Calculated properties

We ran r2SCAN ΔSCF on r2SCAN+rVV10 geometries on an N atom (in C4H13N2OSi; bonded to 2 C and Si; one of 2 alike) of the adsorbed product of the step O-SiH(NMe2)2* + H2O2 → O-Si(NMe2)2(OH)* + H2O (earlier: SiH(NMe2)3 binds at O-H and loses NMe2 as HNMe2) on α-cristobalite SiO2(101) with 4.9 single silanols per nm² (coverage 0.61 per nm²) (remark: not checked against measurements; the product may have lower forms) and found that its N 1s core-level shift (CLS) referenced to N with 2 C and one Si as bonded neighbors in the free tris(dimethylamino)silane (3DMAS) molecule is 0.54 eV, its initial-state term of the nitrogen 1s core-level shift (CLS), taking nitrogen bonded to 2 C and Si in an isolated SiH[N(CH₃)₂]₃ molecule as zero is 0.96 eV and its final-state contribution to the N 1s core-level shift vs. N bonded to 2 C and Si in gas-phase SiH(NMe2)3 is -0.42 eV.
When the adsorbed product of the step O-WCl4* + H2O → O-WCl3(OH)* + HCl (earlier: WCl5 binds at O-H and loses Cl as HCl) on (0001)-oriented α-Al₂O₃ with its surface hydroxylated to 15.3 bridging OH per nm² (coverage 0.73 × 10¹⁴ cm⁻²) is calculated with r2SCAN on r2SCAN+rVV10 geometries (remark: the product may have lower forms), the ΔE_vac (adsorbate-covered minus adsorbate-free surface) is 1.70 eV.
When an ordered monolayer of the thiol C18H38S (R-SH → RS* + ½ H2, R = octadecyl) on bare Ni(111) (4.81 molecules per nm², 1 per cell) is calculated with optB88-vdW on rev-vdW-DF2 geometries (remark: not checked against measurements; uncertain by about 0.2 μB), the change in spin moment of the ferromagnetic slab upon adsorption is -0.5 μB per molecule.
When a surface Ga atom (bonded to 3 As, and to N of the adsorbate; 0.3 Å below the adsorbate-free surface's top heavy atom; one of 2 alike) beside intact adsorbed Hf(NMe2)4 on bare GaAs(110) (coverage 0.74 per nm²) is calculated with r2SCAN+rVV10, the distance from Ga to its nearest bonded As neighbour is 2.42 Å, the largest bond length d(Ga–As) is 2.49 Å and the surface–adsorbate Ga–N bond length is 2.07 Å.
We ran ωB97M-V/SMD//B3LYP-D4 on the aqueous cleavage of the Ga-O bond of Ga(OH)2(H2O)-OSn(OH)3 (a cluster model of an oxide of In, Ga, Zn or Sn, such as IGZO or ITO) by acid hydrolysis with H3O⁺ (microsolvated by 3 additional H2O, c(etchant) = 1 mol/L, bond hydrolysis) (remark: this method missed its lab check; a structure keeps a stray imaginary mode; the metal has fewer neighbors than in many solids, so may react far more easily than its film; the metal may hold too few waters; ωB97M-V's barriers on metals are below measured ones; forms with a further bridge, which can be much lower, were left out) and found that its ΔG‡ at 25 °C (maximum rise in G from the reactants or any prior minimum) is 44.4 kJ mol⁻¹ and its log₁₀(k_TST/s⁻¹) per bond (25 °C, [etchant] = 1 M) is 5.0.
We ran r2SCAN+rVV10 on the etch step CH3F(g) → CH3 (on 3 W) + F (on 1 W) (CH3F breaking its C-F bond) on bare W(110) surface (periodic surface cell, 1.13 nm² in area) and found that its Bader charge on the reacting W atom in the transition state is 0.36 e, its Bader charge on the reacting C atom in the transition state is 0.10 e and its Bader charge on the reacting F atom in the transition state is -0.65 e.
We ran r²SCAN on Mg on Si's site next to P on Si's site in 4H-SiC in P63mc (4H polytype, charge +1, C1 symmetry) and found that its length of the shortest P–C bond at the defect center is 1.742 Å and its net μ_spin is 2 Bohr magnetons.
We ran r2SCAN+rVV10 on the reaction Zr(CH3COO)2* + 2 F* → Zr vacancy + ZrF2(CH3COO)2(g) at a top Zr atom (originally bonded to 6 F; already out on the surface, 6.4 Å from its lattice site) on fluorinated monoclinic ZrO2(-111), with 18.0 F per nm² (in a rebuilt form of the surface, 1.33 nm² cell) (remark: not checked against measurements; the surface has many rebuilt forms, and lower ones may exist; the surface is metastable, as it has a lower form) and found that its etch product desorption energy is 3.80 eV.
We ran PBEsol on r2SCAN+rVV10 geometries on a short-circuited Pt(111)/wurtzite AlN(0001)/Pt(111) capacitor (8 cation planes thick, fcc Pt strained to fit the film, single domain, with 1/3 O added for each outermost cation at its top interface, polarized away from the top interface) (remark: not checked against measurements; an electrode reconstructed; an interface reacted; an electrode reconstructed in the reference capacitor) and found that its ΔΦBn (top interface, vs. stoichiometric interface) is -0.15 eV.
When diffusive transport of magnesium along the Rh(111)/TiN(111) coincidence interface (TiN terminated by N) (16:13 heterointerface supercell, azimuthal angle 13.9°, misfit strain of -0.4% and -0.4% accommodated in TiN) is calculated with RPBE (remark: the same calculation in r2SCAN missed its lab check; an idealized interface), the ΔE_seg (reference: most stable solute site in bulk Rh, negative = segregation favored) is -1.05 eV.
When antipolar ZrO₂ (orthorhombic, Pbca, No. 61) with cation-site occupancies of 6.25% Al and 3.12% Si and a compensating O-site vacancy fraction of 1.56% (no applied stress, one SQS realization with cell contents Zr₂₉Al₂SiO₆₃) is calculated with PBEsol (remark: not checked against measurements), the shortest axis of the pseudocubic unit cell is 5.019 Å, the intermediate pseudocubic lattice parameter is 5.057 Å and the largest pseudocubic lattice parameter is 5.188 Å.
When an O atom (bonded to 3 Ga; 2.97 Å from the defect) at an O vacancy (charge +2; the missing O was bonded to 3 Ga; nearest metals Ga at 1.9 Å, Ga at 2.6 Å, Ga at 2.8 Å, Ga at 3.0 Å and Ga at 3.0 Å) in amorphous GaZnO_x (Ga/Zn = 5/1) is calculated with HSE06 on r2SCAN geometries (remark: such values missed their lab check; a learned potential made the glass; includes a lasting rearrangement of the glass), the NQCC C_Q for ¹⁷O is 5.24 MHz.
When O interstitial near the interface of SiO₂ on the (0001) and (000-1) faces of 4H-SiC, model 3 (5.6 Å into the 4H-SiC from interface 1 (4H-SiC Si face (0001) against SiO₂), q=+2 bonding 1 C + 2 Si, q=-2 bonding 4 Si) is calculated with HSE06 (remark: one site in one model), the net spin magnetic moment in charge state 0 is 0.00 Bohr magnetons, the distance from the O atom to its nearest bonded neighbor, C, in the 0 charge state is 1.399 Å and the IAO partial charge on O (charge state 0) is -0.64 e.
When an O atom (bonded to 2 In and 1 Ga; 3.61 Å from the defect) at interstitial H (charge +1; as a hydroxyl; nearest metals In at 2.5 Å, In at 2.6 Å, Ga at 2.9 Å, In at 3.2 Å and In at 3.5 Å) in low-density a-InGaZnO₄ (ρ = 5.53 g/cm³) is calculated with r²SCAN (remark: not checked against measurements; a learned potential made the glass; without the cell's charged background, about 0.2 eV higher per unit of positive charge; with the core hole its sign may differ), the O 1s binding energy shift without final-state effects, relative to the O average in the defect-free film is 0.21 eV and the initial-state O 1s core-level binding energy shift relative to the same atom in the defect-free structure is 0.02 eV.
We ran PBEsol on a single P adatom on bare MgO(100) (remark: the same calculation in r2SCAN+rVV10 missed its lab check on barriers) and found that its adatom migration barrier for hopping in the most favorable direction is 1.201 eV.
When an m-Hf₀.₅Zr₀.₅O₂ (1̄11) slab in vacuum (P21/c, 6 cation layers) (Hf–Zr alternating planes, no adsorbates, 1 Be_Hf + 1 V_O / 44 Å², dopants in the outermost cation layer) is calculated with LDA on r2SCAN+rVV10 geometries (remark: not checked against measurements), the solution energy per beryllium atom from wurtzite BeO, releasing monoclinic HfO₂ is 1.148 eV per Be and the change in vacuum-level offset upon doping (face nearer the dopants minus far face) is 0.24 eV.
When Mn_Ga in 3C-gallium(III) phosphide (charge 0, spin 2, about C3v symmetry, nucleus: Mn with 4 P at 2.40 to 2.42 Å, part of the defect and with the most spin) is calculated with DD-PBE0 on HSE06 geometries, the Voronoi spin population of the atom is 4.216 electrons.
We ran TASK on O_i near the a-La₂O₃/a-SiO₂ interface (d = 2.7 Å from interface 1 (a-La₂O₃ side), La_2O_1 neighbour shell at q = 0, La_3Si_1 at q = -2) (remark: one site in one model; a metastable level in HSE06; the same calculation in HSE06 missed its lab check) and found that its trap energy ET − EV for the 0/-1 transition, with respect to the a-La₂O₃ valence band is 1.15 eV.
We ran HISS on Zn_Ti in anatase titania (spin magnetic moments of 1 and 0 μB in charge states -1 and -2, respectively) (remark: one charge is never the lowest (negative U); such values missed their lab check) and found that its energy released on relaxing charge state -1 from the equilibrium geometry of charge state -2 to its own is 1.64 eV, its Huang–Rhys factor S for relaxation in charge state -1 from the geometry of charge state -2 is 37, its effective phonon energy ħΩ in charge state -1, along the -1/-2 configuration coordinate is 40 meV, its energy released on relaxing charge state -2 from the equilibrium geometry of charge state -1 to its own is 1.74 eV, its Huang–Rhys factor S for relaxation in charge state -2 from the geometry of charge state -1 is 36 and its effective phonon energy ħΩ in charge state -2, along the -1/-2 configuration coordinate is 45 meV.
We ran LAK on r2SCAN geometries on a Ga atom (neighbours O at 1.81, 1.90 and 1.90 Å; nearest metal Ga at 2.93 Å; 2.23 Å from the defect) with the most spin in its sphere at an O vacancy holding one H (charge 0; as H on metal; the missing O was bonded to 1 Ga and 3 Zn; nearest metals Zn at 1.8 Å, Zn at 2.0 Å, Ga at 2.2 Å, Zn at 2.5 Å and Zn at 3.2 Å) in non-crystalline In–Ga–Zn oxide with [In]:[Ga]:[Zn] = 1:3:6 (remark: not checked against measurements; a learned potential made the glass; the isotropic part lacks core polarization; this form is never the stable one in HSE06) and found that its isotropic hyperfine parameter for ⁶⁹Ga is 2330 MHz, its principal value of A(⁶⁹Ga) with the smallest magnitude is 2263 MHz, its intermediate-magnitude principal value of the ⁶⁹Ga hyperfine tensor is 2265 MHz and its gallium-69 principal hyperfine parameter A of largest magnitude is 2462 MHz.
When a Ga atom (bonded to 4 O; 3.59 Å from the defect) at interstitial H (charge -1; as H on metal; nearest metals In at 1.7 Å, In at 2.3 Å, Ga at 3.0 Å, In at 3.1 Å and Ga at 3.1 Å) in amorphous InGaO_x (In/Ga = 1/2) is calculated with r²SCAN (remark: such values missed their lab check; a learned potential made the glass; usually not the lowest form at this charge), the quadrupole interaction constant C_Q of the ⁷¹Ga nucleus is 15.5 MHz and the quadrupole asymmetry parameter η is 0.63.
We ran r²SCAN on Zn solute atom at the Σ3 (112) symmetric tilt grain boundary about [11̄0] in fcc Rh (solute on the Rh site 3.6 Å away from the interface plane, boundary area of 0.71 nm² per solute atom) (remark: this method missed its lab check) and found that its segregation energy ΔE_seg from a bulk Rh substitutional site (negative if bound) is -0.09 eV.
When Be_Ge in quartz-type germanium oxide is calculated with HSE06 (remark: not converged with the cell's size; a charge may not be stable; the carriers may be the host's own; the host's gap may be too narrow), the trap level Et − Ev (+3/+4) is 0.09 eV and the trap depth Ec − Et (+3/+4) is 5.50 eV.
When a Ga atom (neighbours O at 1.88, 1.88, 1.89 and 1.90 Å; nearest metal Ga at 2.97 Å; 3.92 Å from the defect) at an O vacancy (charge +2; the missing O was bonded to 3 Ga; nearest metals Ga at 1.9 Å, Ga at 1.9 Å, Ga at 2.0 Å, Ga at 3.5 Å and Ga at 3.6 Å) in amorphous InGaO_x (In/Ga = 1/5) is calculated with r²SCAN (remark: not checked against measurements; a learned potential made the glass; without the cell's charged background, about 0.2 eV higher per unit of positive charge; with the core hole its sign may differ), the Ga 1s binding energy shift without final-state effects, relative to the Ga average in the defect-free film is 0.61 eV and the initial-state Ga 1s core-level binding energy shift relative to the same atom in the defect-free structure is 0.85 eV.